Within LAK, ordered GeSe$_{0.8}$Te$_{0.2}$ [C2/m] is found to have a hole effective mass m$_h$* harmonically averaged over directions of 0.061 m_0.
NiAl$_3$ [R$\bar{3}$m] was studied in DFT (LDA), where its average volume per atom equals 13.6 Å³ per atom.
Within DFT-r2SCAN, NbRhCoAg [Pmmm] (+3% biaxial strain in the (001) plane, other dimensions held) is found to have an average nearest-neighbor distance of 2.723 angstrom, a minimum first-shell coordination distance d$_{min}$ of Ag of 2.723 angstrom and a maximum first-shell bond length around silver of 2.895 angstrom.
Within DFT-PBEsol, ScTlSe2 [R-3m] is found to have an average volume per atom of 25.0 Å³ per atom.
ordered Ge$_{1.5}$Si$_{1.5}$N$_4$ [Imm2] (-2% biaxial strain in the (001) plane) was studied in GLLB-SC, where its theoretical minimum direct band gap equals 3.883 eV.
Al8P3As5 [Amm2] (on the lattice of Ga8P3As5) was studied in DFT-PBEsol, where its hole effective mass m$_h$* harmonically averaged over directions equals 0.294 m_0.
Within DFT (LDA), HfSn$_2$O$_6$ [P$\bar{3}$m1] is found to have a conduction-band effective mass of 0.26 m_0.
Within DFT-PBEsol, alpha-LiAlO$_2$ [R$\bar{3}$m] (-2.4% biaxial strain in the (0001) plane) is found to have a lattice parameter a of 2.736 angstrom, a c-axis length of 14.27 angstrom, a mass density of 3.550 g/cm^3, an average nearest-neighbor distance of 1.935 angstrom, a minimum first-shell coordination distance d$_{min}$ of O of 1.890 angstrom and a maximum first-shell bond length around oxygen of 2.072 angstrom. In experiments on unstrained LiAlO2 (α, NaHF2 type, R-3m), a = 2.801, c = 14.214 Å. In experiments on unstrained LiAlO2 (α, R-3m), the density is 3.401 g/cm³.
ScInGaAlN$_4$ [P1] (P1 order with 67% unlike pairs) was studied in DFT-PBE, where its theoretical band gap equals 1.94 eV.
Within PBE+D3(BJ), ZrTi2SSe5 [P3m1] is found to have a theoretical band gap of 0.00 eV.
Within DFT-PBEsol, ordered Sc$_{0.5}$In$_{0.5}$N [Amm2] is found to have a formation energy from the elements of -0.92 eV per atom.
TiO2-II [Pbcn] was studied in DFT (LDA), where its mean clamped-ion dielectric constant equals 7.531 and its long-wavelength index of refraction (isotropic average) equals 2.744. In experiments on TiO2 (anatase, I41/amd), the refractive index is 2.554 (at 589 nm). In experiments on TiO2 (rutile, P42/mnm), the electronic permittivity is 7.3 (square of refractive index).